Simulation summary

β-(AlxIn1−x)2O3 (x = 0.75)/β-(InxGa1−x)2O3 (x = 0.125) heterojunction (substrate: β-Al1.5In0.5O3(001)) by a dielectric-dependent hybrid + spin-orbit coupling (remark: this method failed a lab check: barrier for holes) -> valence band discontinuity ΔE_v (positive if higher in β-Al1.5In0.5O3) -0.295 eV
hexagonal ruthenium(0001) deposited on tetragonal cadmium diarsenide (110), fit 2 by r2SCAN+rVV10 (remark: this method failed a lab check: work of separation) -> ideal work of separation 2.81 J/m^2
chalcopyrite CuBS2(101) deposited on cubic strontium oxide (100) by r2SCAN+rVV10 -> ideal work of separation 0.923 J/m^2, minimum atom–atom distance between film and substrate 1.90 Å, interface dipole Δ 2.03 eV
tetragonal pentatungsten trisilicide (100) deposited on silicon carbide (100) (F-43m) by r2SCAN+rVV10 -> minimum atom–atom distance between film and substrate 1.83 Å, interface dipole Δ -1.33 eV